{"compound": "isolated Y adatom on Ta(110)", "method": "transition-state theory on RPBE with r2SCAN+rVV10's prefactor", "remark": "the same calculation in r2SCAN+rVV10 missed its lab check on barriers", "single-path hopping rate in the most favorable direction at 25 °C [s⁻¹]": 1.8e+10, "single-path hopping rate in the most favorable direction at 100 °C [s⁻¹]": 4.3e+10}
{"compound": "saddle-point configuration for an inward O hop at the (Ni,Si)-terminated NiSi(010) surface", "system": "axes b < a < c, the most weakly bound atom of an adsorbed layer of 5.2 O atoms/nm² (3 per cell), with the others left on the surface, between its most stable site on the surface and that up to 2.15 Å deep", "method": "rev-vdW-DF2", "signed vertical distance of O above the clean slab's top atoms [Å]": -0.49, "minimum O–Si interatomic distance [Å]": 1.71, "minimum O–Ni interatomic distance [Å]": 2.10, "distance between O and its nearest O neighbour in the adsorbed layer [Å]": 2.62, "net charge on oxygen (Bader partitioning) [e]": -1.32}
{"compound": "(0001) surface of β-Si3N4 covered with NH2 (6.0 nm⁻²) and NH (6.0 nm⁻²)", "system": "reaction N-H* + InCp → N-In* + CpH (first ligand exchange), cell area 1.50 nm²", "method": "transition-state theory on r2SCAN+rVV10", "remark": "this method missed its lab check on barriers; the products lie above the transition state", "log10 of the first-order rate constant in s⁻¹ for barrier crossing from the adsorbed state at 300 °C": 2.9, "log10 of the first-order rate constant in s⁻¹ for barrier crossing from the adsorbed state at 400 °C": 4.2}
{"compound": "NaCl-type SrO with 4 Mg substituted for Sr per 16 formula units", "system": "P1, one SQS, σ_ij = 0", "method": "r2SCAN+rVV10", "remark": "not checked against measurements", "average Mg–ligand bond length [Å]": 2.137, "minimum first-shell bond length R_min of Mg [Å]": 2.021, "effective coordination number of Mg": 4.2, "greatest distance of any Mg atom from its ideal site [Å]": 0.64, "average Sr–ligand bond length [Å]": 2.519, "minimum first-shell bond length R_min of Sr [Å]": 2.418}
{"compound": "amorphous mixed oxide of indium, gallium and zinc in the atomic proportions 1:3:6", "system": "Zn atom (neighbours O at 1.98, 2.02 and 2.03 Å; H at 1.69 Å; nearest metal Zn at 2.86 Å; 1.69 Å from the defect) at an O vacancy holding one H (charge -1; as H on metal; the missing O was bonded to 1 Ga and 3 Zn; nearest metals Zn at 1.5 Å, Ga at 1.7 Å, Zn at 2.0 Å, Zn at 2.3 Å and Ga at 3.5 Å)", "method": "HSE06 ΔSCF on r2SCAN geometries", "remark": "not checked against measurements; a learned potential made the glass; metals trap two of the electrons, and in HSE06 such forms are almost never as stable as charge +1; without the cell's charged background, about 0.2 eV higher per unit of positive charge", "E_B(Zn 2p) − ⟨E_B(Zn 2p, defect-free film)⟩ [eV]": 0.40}
{"compound": "N2* dissociation to 2 N* on NbSi2(10-12) (Si-terminated, 15.6 Si/nm² precoverage)", "system": "supercell area of 1.53 nm²", "method": "rev-vdW-DF2", "remark": "this method missed its lab check on clean surfaces' barriers; the surface itself rearranges; the layer rearranges into a lower form than its reference; an adsorbed state may be short-lived; the layer has a lower arrangement that the search missed; the barrier may be far too high, as the path may not begin at the reactant's lowest pose; the layer is metastable", "intrinsic activation energy of the surface step, from the adsorbed reactant [eV]": 1.42}
{"compound": "bilayer of GaSe-type GaInS2 (S-Ga-In-S from the bottom) on GaSe-type GaInS2 (S-In-Ga-S from the bottom) in AbbA BccB stacking", "system": "sites labeled bottom to top, uppercase for anions and lowercase for cations", "method": "rev-vdW-DF2 with spin-orbit coupling", "remark": "not checked against measurements", "difference in mean electrostatic potential at the atomic sites (upper layer minus lower) [mV]": -6.5}
{"compound": "ZB GaAs", "system": "Ga vacancy next to O at the As position (V(Ga)–O(As)), net magnetization 1 μB (q = -1), 0 μB (q = -2)", "method": "r2SCAN", "remark": "such values missed their lab check", "PL band width W(0 K) for electron capture by the -1 state [eV]": 0.11, "FWHM at 0 K of the luminescence from hole capture by a centre of charge -2 [eV]": 0.08}
{"compound": "reaction C2* → 2 C* on Al/Cu-terminated η2-CuAl(001) (axes b < c < a)", "method": "optB88-vdW//rev-vdW-DF2", "remark": "not checked against measurements", "reaction energy for separately adsorbed reactants and products [eV]": 0.65}
{"compound": "the reaction Ru(CO)5* → Ru(CO)4* + CO* on Al-terminated RuAl(100) precovered with 5.0 C2H5 per nm²", "system": "1.61 nm² cell", "method": "RPBE//rev-vdW-DF2", "remark": "the reactant is unbound in this method, so this means little", "intrinsic activation energy of the surface step, from the adsorbed reactant [eV]": 1.33}
{"compound": "the reactant complex of the gas-phase ligand exchange Mo(CH3)3F3 + Al(CH3)3 → Mo(CH3)4F2 + Al(CH3)2F", "system": "singlet", "method": "ωB97X-D3(BJ)", "Mo-F bond length (bond that breaks during the reaction) [Å]": 2.01, "MBO of the Mo–F bond that breaks in the reaction": 0.45, "Al-C bond length (bond that breaks during the reaction) [Å]": 1.99, "MBO of the Al–C bond that breaks in the reaction": 1.00, "molybdenum–carbon distance for the bond that the reaction forms [Å]": 3.87, "Mo-C MBO (bond formed on reaction)": 0.00}
{"compound": "a shorted capacitor of tetragonal (P4mm) BaTiO3 (001) on SrO-ended SrRuO3(001) and under TiN(001)", "system": "17 cation planes thick, ending in TiO2, cubic perovskite SrRuO3 and rock-salt TiN strained to fit the film, abrupt single-domain model, polarized away from the top interface, planes counted from the interface that the polarization points away from", "method": "r2SCAN+rVV10", "remark": "not checked against measurements; the top electrode is strained by up to 6.1%", "out-of-plane polar off-centering of cations relative to anions in cation plane 7 [Å]": 0.14, "out-of-plane polar off-centering of cations relative to anions in cation plane 8 [Å]": 0.13, "out-of-plane polar off-centering of cations relative to anions in cation plane 9 [Å]": 0.14, "out-of-plane polar off-centering of cations relative to anions in cation plane 10 [Å]": 0.13, "out-of-plane polar off-centering of cations relative to anions in cation plane 11 [Å]": 0.14, "out-of-plane polar off-centering of cations relative to anions in cation plane 12 [Å]": 0.13}
{"compound": "Al2SiO5 in non-crystalline form", "system": "reaction Al-O + H2 → Al-H + H-O of one molecule with one Al-O bond, averaged over 3 representative bonds", "method": "PBE0-D3(BJ) on r2SCAN+rVV10 geometries", "remark": "the same calculation in r2SCAN+rVV10 missed its lab check on reaction energies; a learned potential made the glass; the search is unsure in glasses with a metal; many such bonds gave no path; at some sites the attacked bond doesn't fully break", "overall reaction energy from the free gas molecule and guest-free glass to the product (negative if downhill) [eV]": 2.05}
{"compound": "hydroxylated monoclinic-phase ZrO2(-111) at 4.5 bridging OH per nm²", "system": "reaction O-H* + HfCp(NMe2)3 → O-Hf(C5H5)(NMe2)2* + HNMe2 (first ligand exchange), cell area 1.33 nm²", "method": "r2SCAN+rVV10", "remark": "charges from the smooth valence density", "transition-state Bader charge of the reacting oxygen atom [e]": -1.32, "transition-state Bader charge of the reacting hydrogen atom [e]": 0.57, "transition-state Bader charge of the reacting hafnium atom [e]": 2.37, "transition-state Bader charge of the reacting nitrogen atom [e]": -1.27}
{"compound": "bare Pt(111)", "system": "ordered monolayer of the phosphonic acid C8H19O3P (R-PO(OH)2 → RPO3H* + ½ H2, R = octyl), 5 molecules per nm², 1 per cell", "method": "optB88-vdW on rev-vdW-DF2 geometries", "remark": "this kind of calculation missed its lab check; such changes were mostly too negative; noisy by about 0.05 eV; includes a rearrangement of the surface", "work function difference (coated minus uncoated) [eV]": -2.27}
{"compound": "H–I bond scission in adsorbed HI to give adatoms on fluorine-precovered Mo(110) (10.7 F atoms/nm²)", "system": "supercell area of 1.12 nm²", "method": "harmonic transition-state theory on optB88-vdW//rev-vdW-DF2", "remark": "the same calculation in rev-vdW-DF2 missed its lab check on clean surfaces' barriers; the layer rearranges into a higher form than its reference, and a lower one may exist; the layer has a lower arrangement that the search missed; the saddle is mainly another motion than the bond's breaking", "300 °C reverse rate constant per site at unit coverages, log10(k/s⁻¹)": -4.4}
{"compound": "4H-SiC", "system": "C self-interstitial next to Mg at the Si position (C(i)–Mg(Si)), at the k site of the Si sublattice, magnetization 0 μB (charge state +2) and 1 μB (charge state +1), metastable geometry in charge state +1", "method": "DD-r2SCAN", "remark": "the same atoms are lower as another defect", "(+1/+2) CTL above the VBM [eV]": 1.08, "(+1/+2) CTL below the CBM [eV]": 2.42}
{"compound": "solid Ni", "space_group": "Fm-3m", "system": "etch reaction Ni(s) + CH3COOH(g) → Ni(CH3COO)(g) + 0.5 H2(g)", "method": "r2SCAN+rVV10", "overall energy of reaction per atom etched [eV]": 3.32}
{"compound": "H_i near the SiO2/GaN interface, both polar faces of GaN", "system": "4.8 Å into GaN from interface 2, N face (000-1) of GaN against SiO2, bonded to 1 N at charge +1 and to 3 Ga at charge -1", "method": "HSE06", "remark": "one site in one model; one charge is only metastable; this method missed its lab check; includes rebonding", "vertical CTL from q = 0 to q = +1 with respect to the GaN VBM [eV]": 0.05, "relaxation energy after the vertical transition from charge 0 to +1 [eV]": 3.63, "1D configuration coordinate offset ΔQ, charge states +1/0 [amu^½ Å]": 8.3}
{"compound": "F_i point defect near the interface of a-Al2O3 on a-InGaZn4O7", "system": "distance to interface 1 = 5.3 Å, in a-Al2O3, CN(Al) = 2 at q = +1, CN(Al) = 1 at q = -1", "method": "TASK", "remark": "one site in one model; one charge is only metastable; the glass itself may hold the carrier; includes a wider rearrangement of the stack; involves a charge at which the stack's own anions bond to each other; its depth differs with its charge; the same calculation in HSE06 missed its lab check", "trap energy E_T − E_V for the +1/-1 transition, with respect to the a-InGaZn4O7 valence band [eV]": -0.14}
{"compound": "Ta5N6", "space_group": "P63/mcm", "system": "O trapped at a vacancy of Ta, the lowest of the inequivalent Ta sites, O next to 2 Ta and 4 N", "method": "r2SCAN", "remark": "the real crystal is probably full of vacancies, unlike this ideal one", "partial charge on oxygen from Bader analysis [e]": -1.04, "O Bader volume [Å³]": 10.4}
{"compound": "interfacial diffusion of Nb at the Cu(111)/β-Si3N4(0001) coincidence interface", "system": "surface cell ratio 9:1, misorientation 0°, ε1 = -0.3% and ε2 = -0.3% in Si3N4", "method": "r2SCAN", "remark": "this method missed its lab check; an idealized interface", "ΔE_sub of Nb relative to the most stable Nb state there [eV]": 0.15, "energy of the Nb–vacancy pair on the Cu lattice sites above the Nb ground-state configuration there [eV]": 0.00, "Nb interstitial(cy) energy relative to the Nb ground-state configuration there [eV]": 0.52}
{"compound": "third intermediate in the aqueous oxidation of the Ge-Si bond of Ge(SiH3)2(OH)-SiH3 (a cluster model of SiGe) by H2O2 with F⁻", "system": "3 further explicit waters, etchant at 1 mol/L, its parts already together, multistep oxidation; at this point: with the bond broken and nothing in its place", "method": "ωB97M-V/SMD//B3LYP-D4", "IAO charge on the central Ge atom [e]": -0.08, "IAO charge on the leaving Si [e]": 1.04}
{"compound": "α-GaN", "system": "F at the N position next to Cd at the Ga position (F(N)–Cd(Ga)), charge 0, spin 1/2, about C1 symmetry, nucleus: N with 4 Ga at 1.93 to 1.95 Å, 1.94 Å from the atom with the most spin, the lower in isotropic coupling's size of 2 such", "method": "PBEsol on HSE06 geometries", "remark": "this charge is never the stable one", "isotropic part of the nitrogen-14 hyperfine tensor [MHz]": 27.0, "nitrogen-14 anisotropic hyperfine parameter (A∥ − a)/2 [MHz]": 2.62, "¹⁴N nuclear quadrupole coupling constant [MHz]": -0.25, "Voronoi atomic spin population ρ [electrons]": 0.063}
{"compound": "the gas-phase ligand exchange SiH3OCH3 + AlH3 → SiH4 + AlH2(CH3O)", "method": "transition-state theory with Eckart tunneling on PBE0-D3(BJ)//ωB97X-D3(BJ)", "remark": "not checked against measurements; overstated, as the saddle lies below the reactants", "decadic logarithm of the reaction rate constant in cm³ per molecule per second at 100 °C in the high-pressure limit": -9.3, "decadic logarithm of the reaction rate constant in cm³ per molecule per second at 200 °C in the high-pressure limit": -9.3, "decadic logarithm of the reaction rate constant in cm³ per molecule per second at 300 °C in the high-pressure limit": -9.5, "decadic logarithm of the reaction rate constant in cm³ per molecule per second at 400 °C in the high-pressure limit": -9.8}
{"compound": "cubic Si", "space_group": "No. 227", "system": "Ag_i at the core of the undissociated screw dislocation, Burgers vector 1/2⟨110⟩, line along ⟨110⟩, core structure: glide set, reconstructed with a double period, one defect per 15.4 Å of line", "method": "r2SCAN", "remark": "this method missed its lab check; the clean core has a lower form, which was corrected for", "binding energy to the dislocation in charge state +1 (positive = attractive) [eV]": 1.49}
{"compound": "RuO2(110)-supported Ni_2 cluster (bare support)", "system": "lowest-energy isomer identified, without surface reaction", "method": "PBEsol", "remark": "the same calculation in r2SCAN+rVV10 missed its lab check; rests on an intact structure that is metastable against reacting with the surface; the slab's magnetism may be an artefact", "energy per atom above the bulk-metal reference [eV]": 1.42, "cohesive energy per atom of the adsorbed cluster, including its bonding to the surface, vs. free atoms (positive = bound) [eV]": 4.04}
{"compound": "Si adatom on the terminating Si layer of C49-structured ZrSi2(130)", "system": "unreconstructed surface, lowest-energy termination", "method": "PBEsol + transition-state theory with r2SCAN vibrations", "remark": "the same calculation in r2SCAN missed its lab check on pure metals' adatoms; a lower path may exist; this ideal face wouldn't be stable in equilibrium", "log10 of the in-plane defect diffusivity perpendicular to [001] in cm²/s at 300 °C": -9.9}
{"compound": "initial transition state for neutral hydrolysis of the Si-Si bond of Si(OH)3-SiH2F (cluster model of Si) in water", "system": "3 further explicit waters, in pure water, associative path; at this point: Si-O forms", "method": "ωB97M-V/SMD//B3LYP-D4", "Wiberg bond order (WBO) of the silicon–silicon bond to the leaving group": 0.87, "IAO charge on the central Si atom [e]": 1.49, "IAO charge on the leaving Si [e]": 0.84, "Si-O WBO (bond being formed)": 0.22}
{"compound": "rutile (TiO2)", "system": "Rh at the Ti position (Rh(Ti)), charge +2, spin 3/2, about C2 symmetry, nucleus: O with 1 Rh at 1.82 Å and 2 Ti at 2.19 to 2.20 Å, 1.82 Å from the atom with the most spin, mean of 2 alike", "method": "HSE06", "remark": "the ground state is unsure", "isotropic ¹⁷O hyperfine constant A_iso [MHz]": -15.3, "anisotropic part b of the ¹⁷O hyperfine interaction (A∥ = a_iso + 2b) [MHz]": -21.9, "C_Q(¹⁷O) [MHz]": 3.65, "asymmetry parameter η": 0.33, "Voronoi atomic spin population ρ [electrons]": 0.625, "l = 0 projected spin population in the atom's PAW sphere [electrons]": 0.010}
{"compound": "formation of NO* and N* from N2O* on the Rh(111) slab with Cp preadsorbed at a surface density of 1.9 nm⁻²", "system": "supercell area of 1.57 nm²", "method": "RPBE//rev-vdW-DF2", "remark": "not checked against measurements", "reaction energy for separately adsorbed reactants and products [eV]": -1.62}
{"compound": "TiO2:La,Li (rutile, 1 La_Ti + 1 Li_i in 8 f.u.)", "system": "space group P1, lowest-energy configuration sampled, fully relaxed at zero pressure, a ≤ b in the parent rutile frame", "method": "LDA", "remark": "the same calculation in r2SCAN+rVV10 missed its lab check; the rutile cell is partly reconstructed; the cell is polar, so this may be a frozen ferroelectric's response; undoped rutile TiO2 comes out much too soft", "b-axis soft-mode contribution normalized to the b-axis ionic dielectric constant": 0.30}